First-principles data

DFT (r2SCAN) gives ScNbC2 in P63/mmc a DOS near EF (about ±0.2 eV) of 0.171 states/eV per atom. hybrid DFT (HSE06) predicts that the (11-20) surface of Zr4InSiC2 in P-6m2, hexagonal (d_slab = 6.6 Å) has a DOS near EF (about ±0.2 eV) of 0.525 states/eV per atom. DFT (r2SCAN) gives HfRu2Si2 in I4/mmm a DOS near EF (about ±0.2 eV) of 0.301 states/eV per atom. BEEF-vdW predicts that Ge4C in C2/m, monoclinic has a DOS near EF (about ±0.2 eV) of 0.065 states/eV per atom. hybrid DFT (HSE06) gives the (010) surface of BaPd2Al5 in Immm, orthorhombic (d_slab = 7.3 Å) a DOS near EF (about ±0.2 eV) of 0.518 states/eV per atom. DFT (r2SCAN) gives the (001) surface of Au3Sn2Ge2 in C2/m (6.2 Å film) a DOS near EF (about ±0.2 eV) of 0.481 states/eV per atom. hybrid DFT (HSE06) gives the (001) surface of MgCo4Ge6 in I-42m, tetragonal (d_slab = 12.9 Å) a DOS near EF (about ±0.2 eV) of 0.187 states/eV per atom. DFT (r2SCAN) gives the (100) surface of Mg4Zr5 in I4/mmm, tetragonal (d_slab = 9.4 Å) a DOS near EF (about ±0.2 eV) of 1.082 states/eV per atom. DFT (LDA) predicts that the (110) surface of MgPd2Zn in P4/mmm (6.2 Å film) (remark: doubtful) has a DOS near EF (about ±0.2 eV) of 0.375 states/eV per atom. DFT (LDA) predicts that the (010) surface of Y2Cu2Ga in C2/c, monoclinic (d_slab = 10.8 Å) has a DOS near EF (about ±0.2 eV) of 0.831 states/eV per atom. DFT (r2SCAN) predicts that the (10-10) surface of Pt2Pd7 in P-62m, hexagonal (d_slab = 19.7 Å) has a DOS near EF (about ±0.2 eV) of 1.929 states/eV per atom. DFT (r2SCAN) predicts that the (100) surface of YPd2Ge2 in I4/mmm, tetragonal (d_slab = 6.3 Å) has a DOS near EF (about ±0.2 eV) of 0.757 states/eV per atom. vdW-DF3-opt2 predicts that the (11-20) surface of AlB2 in P6/mmm (7.5 Å film) has a DOS near EF (about ±0.2 eV) of 0.190 states/eV per atom. BEEF-vdW gives the (10-10) surface of YZr2N3 in P-3m1 (14.2 Å film) a DOS near EF (about ±0.2 eV) of 0.362 states/eV per atom. DFT (r2SCAN) predicts that the (100) surface of Ta3V2C5 in C2/m, monoclinic (d_slab = 4.4 Å) has a DOS near EF (about ±0.2 eV) of 0.484 states/eV per atom. WC gives the (110) surface of Sc2AsSb in P4/mmm, tetragonal (d_slab = 14.0 Å) a DOS near EF (about ±0.2 eV) of 0.131 states/eV per atom. AM05 predicts that the (10-10) surface of Ti6Bi2P in P-62m (18.8 Å film) has a DOS near EF (about ±0.2 eV) of 0.975 states/eV per atom. DFT-PBEsol gives a thin (010)-oriented layer of MnB4 (~11 Å thick, outermost B replaced by C) (remark: doubtful) a DOS near EF (about ±0.2 eV) of 0.302 states/eV per atom. v2-sregTM predicts that the (110) surface of Pt3Ni2Au in P4/mmm, tetragonal (d_slab = 5.8 Å) has a DOS near EF (about ±0.2 eV) of 1.254 states/eV per atom, a spin polarisation near the Fermi level of -38.04 % and a maximum local spin moment of 0.996 Bohr magnetons. DFT-PBEsol gives the (100) surface of CaZnGa3 in I-4m2 (8.3 Å film) a DOS near EF (about ±0.2 eV) of 0.400 states/eV per atom. hybrid DFT (HSE06) predicts that the (11-20) surface of CoPt2Pd in R-3m, rhombohedral (d_slab = 6.8 Å) has a DOS near EF (about ±0.2 eV) of 0.430 states/eV per atom, a spin polarisation near the Fermi level of -36.64 % and a maximum local spin moment of 2.473 Bohr magnetons. DFT-PBEsol predicts that the (110) surface of MnFePtNi3 in P4mm, tetragonal (d_slab = 5.6 Å) has a DOS near EF (about ±0.2 eV) of 1.250 states/eV per atom, a spin polarisation near the Fermi level of -27.60 % and a maximum local spin moment of 3.800 Bohr magnetons. BEEF-vdW gives the (11-20) surface of Ti2Mo3 in R-3m, rhombohedral (d_slab = 11.0 Å) a DOS near EF (about ±0.2 eV) of 1.061 states/eV per atom. r2SCAN+SOC predicts that Y2HfGa2 in P4/mbm, tetragonal (remark: doubtful) has a DOS near EF (about ±0.2 eV) of 0.620 states/eV per atom.